Simulation summary

[mBEEF] BaSr2Ca3 (P4/mmm): theoretical band gap = 0.00 eV
[PET-OMAD-S (machine-learned potential)] W2TiMoTe8 (P1), neutral Te vacancy (site 3 of 4), 24-atom cell, from the pure elements (remark: doubtful: it includes the strain energy of another functional's geometry): defect formation enthalpy ΔHf = 3.24 eV
[DFT-HSE06] CsCaI3 (10-10) (R-3c), 10.0 Å film: EA = 1.97 eV
[r²SCAN+SOC] Nb4RhPt3 (P4/mmm), Ti substituting for Nb (next to 4 Nb and 8 Pt), 1 in 16 (remark: doubtful: it includes the strain energy of another functional's geometry): ΔE_sub = -0.49 eV
[BEEF-vdW] Sc4RhPd2Au (R-3m): N(E) within ~0.2 eV of EF = 0.684 states/eV per atom
[BEEF-vdW] Ba5Sr4Ca4 (P-1), Mg dopant on a Sr site (Mg_Sr), 1 in 8: N(E) within ~0.4 eV of EF = 1.429 states/eV per atom
[DFT-PBEsol] ZrNiSi (Pnma), neutral Ni interstitial, 24-atom cell (remark: doubtful: the average over energy may be far from the value at the Fermi level itself, and can even change the other way): N(E) within ~0.4 eV of EF = 0.522 states/eV per atom
[AM05] rocksalt ZrN (001), 9.1 Å film: N(E) within ~0.2 eV of EF = 0.393 states/eV per atom
[DFT (LDA)] Ga4Al2BP7 (R3m): theoretical maximum bandgap in the neighbourhood of the Fermi energy = 0.712 eV, theoretical gap between the highest occupied and lowest unoccupied levels = 0.712 eV
[DFT-r2SCAN] In2TeS, neutral In vacancy (V_In) (next to 1 In and 3 S) in a sheet, 36-atom cell: distance between the outermost atomic planes = 5.655 angstrom, average outward displacement of the defect's nearest neighbors = -0.691 angstrom, largest displacement of a host atom = 1.719 angstrom
[DFT-r2SCAN] Ba5Mg (110) (P4/mmm), 12.3 Å film: mean nearest-neighbour distance = 4.052 angstrom, z_max − z_min of the slab's atomic positions = 9.620 angstrom, shortest interatomic distance d_min = 3.619 angstrom
[DFT-PBEsol] Co6Mg3Al2Si (Immm): E_f = -0.26 eV per atom
[PET-OMat-S (machine-learned potential)] YPd2Zn4 (P42/mnm): bulk modulus K = 94 GPa
[DFT-HSE06] MgSn2O5 (Cmc21), Cl substituting for O (site 5 of 5), 10% Cl: theoretical maximum bandgap in the neighbourhood of the Fermi energy = 1.826 eV, theoretical gap between the highest occupied and lowest unoccupied levels = 0.000 eV
[DFT-HSE06] Ni2P2O7 (C2/m), neutral O vacancy (V_O) (site 2 of 3), 33-atom cell, from the pure elements (remark: not the ground state): defect formation enthalpy ΔHf = 4.61 eV
[DFT-r2SCAN] PtCd3Ag (Cm): D_calc = 11.58 g/cc, mean nearest-neighbour distance = 2.849 angstrom, length of lattice vector a = 8.948 angstrom, b lattice parameter = 4.235 angstrom, cell parameter along the c axis = 6.379 angstrom, cell angle beta (conventional cell) = 130.6 °
[DFT-PBEsol] NaAgIn2Te4 (I-42m): Voigt–Reuss–Hill shear modulus = 8.51 GPa, Hill-averaged Young's modulus = 23.52 GPa, C11 = 39.05 GPa, C12 = 29.84 GPa, C13 = 28.68 GPa
[HSE06+D3(BJ)] sulphotsumoite (Bi3Te2S), Si dopant on a Bi site (Si_Bi) (next to 3 Bi), 1 in 18: theoretical gap between the highest occupied and lowest unoccupied levels = 0.000 eV
[r²SCAN+SOC] In5S7 (C2/m), (110) surface, 7.2 Å film: EA = 4.98 eV
[SevenNet-0 (machine-learned potential)] Y3Ir2In4 (P-6): E_f = -0.66 eV per atom
[DFT-PBEsol] TiV2 (I4/mmm): C13 = 114.2 GPa, C33 = 249.9 GPa, C44 = 19.18 GPa, Poisson's ratio (Hill) = 0.387, longitudinal sound speed in the polycrystalline material = 5.970 km/s, transverse acoustic velocity vT in polycrystalline form = 2.563 km/s
[DFT-HSE06] Pb6S5Te (110) (P2/m), 11.0 Å film: theoretical band gap = 1.34 eV
[r²SCAN+SOC] ScTe2 (C2/m), W substituting for Sc, 1 in 10: N(E) within ~0.4 eV of EF = 0.296 states/eV per atom
[PET-MAD-S 1.6 (machine-learned potential)] Nb2Pd9Bi (P4/mmm), neutral Pd vacancy (V_Pd) (site 1 of 4), 24-atom cell, from the pure elements: defect formation enthalpy ΔHf = 0.91 eV
[DFT-PBEsol] Ba2Rh (P42/mnm): N(E) within ~0.4 eV of EF = 0.843 states/eV per atom
[DFT-PBEsol] LaIrGe (P63/mmc): N(E) within ~0.4 eV of EF = 0.799 states/eV per atom
[LAK] CsCdBr2Cl (P4/mmm) (remark: doubtful: the cell and its end members may not have kept one structure): formation energy referenced to the Pm-3m phases of CsCdCl3 and CsCdBr3 = 4.025 meV/atom
[DFT-HSE06] Sr2PdCuAs2 (P-6m2): theoretical band gap = 0.00 eV
[HISS] Nb2CoIrPb2 (P-4m2): transverse acoustic velocity vT in polycrystalline form = 2.397 km/s, θD^el = 299.9 K
[DFT-PBEsol] Ru4CoAl5 (110) (P4/mmm), 8.3 Å film: N(E) within ~0.2 eV of EF = 0.994 states/eV per atom
[optPBE-vdW] cubic Laves phase LaRh2, Au dopant on a Rh site (Au_Rh), 1 in 16 (remark: doubtful: the average over energy may be far from the value at the Fermi level itself, and can even change the other way): N(E) within ~0.4 eV of EF = 0.617 states/eV per atom
[DFT-PBEsol] Sb4Te3 (R-3m), Ir substituting for Sb (3-fold site), 1 in 16: ΔE_sub = 0.83 eV